Calculated properties

r2SCAN meta-GGA run on monoclinic HfO2 [P21/c], Al on Hf's site next to Si on Hf's site, charge -1 (remark: such values missed their lab check) finished: initial-state O 1s core-level shift ΔEB with respect to the perfect crystal for the atom at 0.9 Å from the defect centre = 0.16 eV, initial-state O 1s core-level shift ΔEB with respect to the perfect crystal for the atom at 1.8 Å from the defect centre = -0.43 eV, initial-state O 1s core-level shift ΔEB with respect to the perfect crystal for the atom at 2.3 Å from the defect centre = -0.46 eV, initial-state O 1s core-level shift ΔEB with respect to the perfect crystal for the atom at 2.5 Å from the defect centre = 0.35 eV, initial-state O 1s core-level binding-energy shift relative to the perfect crystal, averaged over 2 atoms 2.6 Å from the defect center = -0.50 eV, initial-state O 1s core-level shift ΔEB with respect to the perfect crystal for the atom at 2.9 Å from the defect centre = -0.42 eV
r2SCAN meta-GGA run on monoclinic ZrO₂ [P2₁/c], Al-for-Zr substitution neighboring a N-for-O substitution, charge +2, on the O site with 3 Zr at 2.05 to 2.16 Å (remark: such values missed their lab check) finished: initial-state O 1s core-level binding-energy shift relative to the perfect crystal (single atom 1.9 Å from the defect center, lower value of the 2 inequivalent sites at that distance) = 1.76 eV, initial-state O 1s core-level binding energy shift relative to the pristine crystal for an atom 1.9 Å from the defect center (higher value of 2 inequivalent site types at that distance) = 2.14 eV, initial-state O 1s core-level binding-energy shift relative to the perfect crystal, averaged over 2 atoms 2.4 Å from the defect center = 0.26 eV, initial-state O 1s core-level binding-energy shift relative to the perfect crystal (single atom 2.8 Å from the defect center, lower value of the 2 inequivalent sites at that distance) = 0.28 eV, initial-state O 1s core-level binding energy shift relative to the pristine crystal for an atom 2.8 Å from the defect center (higher value of 2 inequivalent site types at that distance) = 0.37 eV, initial-state O 1s core-level binding-energy shift relative to the perfect crystal, averaged over 2 atoms 3.1 Å from the defect center = 0.45 eV
r2SCAN meta-GGA run on zircon-type ZrSiO₄, O vacancy, charge 0 (remark: such values missed their lab check) finished: initial-state O 1s core-level binding-energy shift relative to the perfect crystal, averaged over 2 atoms 3.4 Å from the defect center = -0.01 eV
r2SCAN meta-GGA run on ZnO, vanadium-for-Zn substitution, charge +3 (remark: such values missed their lab check) finished: initial-state O 1s core-level binding-energy shift relative to the perfect crystal, averaged over 4 atoms 1.7 Å from the defect center = 2.82 eV, initial-state O 1s core-level shift ΔEB with respect to the perfect crystal for the atom at 3.2 Å from the defect centre = 1.33 eV
r2SCAN meta-GGA run on α-Al2O3 [R-3c], C on O's site, charge +2 (remark: such values missed their lab check) finished: initial-state O 1s core-level shift ΔEB with respect to the perfect crystal for the atom at 4.6 Å from the defect centre = 1.04 eV
r2SCAN meta-GGA run on α-quartz SiO2 [P3221], Zr on Si's site, charge 0 (remark: such values missed their lab check) finished: initial-state O 1s core-level binding-energy shift relative to the perfect crystal, averaged over 4 atoms 1.9 Å from the defect center = -0.40 eV, initial-state O 1s core-level shift ΔEB with respect to the perfect crystal for the atom at 3.4 Å from the defect centre = 0.18 eV, initial-state O 1s core-level binding-energy shift relative to the perfect crystal (single atom 3.5 Å from the defect center, lower value of the 2 inequivalent sites at that distance) = 0.09 eV, initial-state O 1s core-level binding energy shift relative to the pristine crystal for an atom 3.5 Å from the defect center (higher value of 2 inequivalent site types at that distance) = 0.17 eV, oxygen 1s initial-state chemical shift in binding energy, referenced to the perfect lattice and averaged over the 2 atoms in the lower-valued of 2 distinct sets lying 3.6 Å from the centre of the defect = -0.02 eV, initial-state O 1s core-level binding energy shift relative to the pristine crystal for an atom 3.6 Å from the defect center (higher value of 2 inequivalent site types at that distance) = 0.07 eV
r2SCAN meta-GGA run on anatase TiO2 [I41/amd], Bi on Ti's site, charge +1 (remark: such values missed their lab check) finished: initial-state O 1s core-level binding-energy shift relative to the perfect crystal, averaged over 4 atoms 2.0 Å from the defect center = 0.34 eV, initial-state O 1s core-level binding-energy shift relative to the perfect crystal, averaged over 2 atoms 2.1 Å from the defect center = 0.30 eV, initial-state O 1s core-level shift ΔEB with respect to the perfect crystal for the atom at 3.9 Å from the defect centre = 0.08 eV, initial-state O 1s core-level binding-energy shift relative to the perfect crystal, averaged over 2 atoms 4.8 Å from the defect center = 0.15 eV
r2SCAN meta-GGA run on Si2N2O [Cmc21], B on Si's site next to O on N's site, charge 0 (remark: such values missed their lab check) finished: initial-state O 1s core-level shift ΔEB with respect to the perfect crystal for the atom at 1.2 Å from the defect centre = 0.36 eV, initial-state O 1s core-level shift ΔEB with respect to the perfect crystal for the atom at 1.9 Å from the defect centre = 0.12 eV, initial-state N 1s core-level binding-energy shift relative to the perfect crystal (single atom 2.0 Å from the defect center, lower value of the 2 inequivalent sites at that distance) = -0.09 eV, initial-state N 1s core-level binding energy shift relative to the pristine crystal for an atom 2.0 Å from the defect center (higher value of 2 inequivalent site types at that distance) = 0.16 eV, initial-state N 1s core-level binding-energy shift relative to the perfect crystal (single atom 2.9 Å from the defect center, lower value of the 2 inequivalent sites at that distance) = 0.03 eV, initial-state N 1s core-level binding energy shift relative to the pristine crystal for an atom 2.9 Å from the defect center (higher value of 2 inequivalent site types at that distance) = 0.10 eV
r2SCAN meta-GGA run on monoclinic InGaZnO₄ [P2/m], interstitial H neighboring an O self-interstitial, Ga and Zn ordered in rows, charge -1 (remark: such values missed their lab check) finished: initial-state O 1s core-level shift ΔEB with respect to the perfect crystal for the atom at 5.0 Å from the defect centre = -0.71 eV, initial-state O 1s core-level binding-energy shift relative to the perfect crystal, averaged over 2 atoms 5.1 Å from the defect center = -0.84 eV
r2SCAN meta-GGA run on rutile SnO2 [P42/mnm], vacancy of O next to a vacancy of O, charge +2 (remark: such values missed their lab check) finished: initial-state O 1s core-level binding-energy shift relative to the perfect crystal, averaged over 4 atoms 2.6 Å from the defect center = 0.77 eV, initial-state O 1s core-level binding-energy shift relative to the perfect crystal, averaged over 8 atoms 3.9 Å from the defect center = 0.93 eV
r2SCAN meta-GGA run on monoclinic HfZrO₄ [Pc], Ga-for-Hf substitution, polar orthorhombic phase, Hf and Zr in alternate (001) planes, charge -1 (remark: such values missed their lab check) finished: initial-state O 1s core-level shift ΔEB with respect to the perfect crystal for the atom at 3.2 Å from the defect centre = -0.09 eV, initial-state O 1s core-level shift ΔEB with respect to the perfect crystal for the atom at 3.6 Å from the defect centre = -0.12 eV, initial-state O 1s core-level shift ΔEB with respect to the perfect crystal for the atom at 4.8 Å from the defect centre = -0.24 eV
r2SCAN meta-GGA run on beta-Ga₂O₃, Mg-for-Ga substitution neighboring a Ga self-interstitial, charge +2, on the Ga site with 4 O at 1.84 to 1.87 Å and the Ga site with 6 O at 1.94 to 2.07 Å (remark: such values missed their lab check) finished: initial-state O 1s core-level shift ΔEB with respect to the perfect crystal for the atom at 0.9 Å from the defect centre = 1.36 eV, initial-state O 1s core-level binding-energy shift relative to the perfect crystal (single atom 2.4 Å from the defect center, lower value of the 2 inequivalent sites at that distance) = 0.96 eV, oxygen 1s initial-state chemical shift in binding energy, referenced to the perfect lattice and averaged over the 2 atoms in the higher-valued of 2 distinct sets lying 2.4 Å from the centre of the defect = 1.40 eV, initial-state O 1s core-level binding-energy shift relative to the perfect crystal, averaged over 2 atoms 2.7 Å from the defect center = 0.54 eV, initial-state O 1s core-level binding-energy shift relative to the perfect crystal, averaged over 2 atoms 3.2 Å from the defect center = 0.54 eV, initial-state O 1s core-level binding-energy shift relative to the perfect crystal, averaged over 2 atoms 3.3 Å from the defect center = 1.19 eV
r2SCAN meta-GGA run on rutile GeO2 [P42/mnm], Si on Ge's site next to a vacancy of O, charge 0 (remark: such values missed their lab check) finished: initial-state O 1s core-level binding-energy shift relative to the perfect crystal, averaged over 4 atoms 1.9 Å from the defect center = 0.25 eV, initial-state Ge 2p core-level binding-energy shift relative to the perfect crystal, averaged over 2 atoms 2.6 Å from the defect center = -0.30 eV, initial-state O 1s core-level shift ΔEB with respect to the perfect crystal for the atom at 2.8 Å from the defect centre = 0.41 eV, initial-state Ge 2p core-level shift ΔEB with respect to the perfect crystal for the atom at 2.9 Å from the defect centre = 0.16 eV, initial-state O 1s core-level binding-energy shift relative to the perfect crystal, averaged over 2 atoms 3.0 Å from the defect center = 0.00 eV, initial-state O 1s core-level binding-energy shift relative to the perfect crystal, averaged over 4 atoms 3.3 Å from the defect center = -0.05 eV
r2SCAN meta-GGA run on bixbyite In₂O₃ [Ia3̄], O vacancy, charge +2 (remark: such values missed their lab check) finished: initial-state O 1s core-level binding-energy shift relative to the perfect crystal (single atom 2.6 Å from the defect center, lower value of the 2 inequivalent sites at that distance) = 1.14 eV, initial-state O 1s core-level binding energy shift relative to the pristine crystal for an atom 2.6 Å from the defect center (higher value of 2 inequivalent site types at that distance) = 1.29 eV, initial-state O 1s core-level binding-energy shift relative to the perfect crystal, averaged over 2 atoms 2.7 Å from the defect center = 1.15 eV, initial-state O 1s core-level shift ΔEB with respect to the perfect crystal for the atom at 2.8 Å from the defect centre = 0.99 eV, initial-state O 1s core-level binding-energy shift relative to the perfect crystal, averaged over 4 atoms 3.3 Å from the defect center = 0.78 eV, initial-state O 1s core-level binding-energy shift relative to the perfect crystal, averaged over 2 atoms 3.6 Å from the defect center = 0.70 eV
r2SCAN meta-GGA run on cubic Sc2O3 [Ia-3], N on O's site next to a vacancy of O, charge +1 (remark: such values missed their lab check) finished: initial-state O 1s core-level shift ΔEB with respect to the perfect crystal for the atom at 4.0 Å from the defect centre = 0.10 eV, initial-state O 1s core-level shift ΔEB with respect to the perfect crystal for the atom at 4.1 Å from the defect centre = 0.14 eV, initial-state O 1s core-level shift ΔEB with respect to the perfect crystal for the atom at 4.7 Å from the defect centre = 0.54 eV, initial-state O 1s core-level shift ΔEB with respect to the perfect crystal for the atom at 4.8 Å from the defect centre = 0.48 eV, initial-state O 1s core-level shift ΔEB with respect to the perfect crystal for the atom at 5.4 Å from the defect centre = 0.47 eV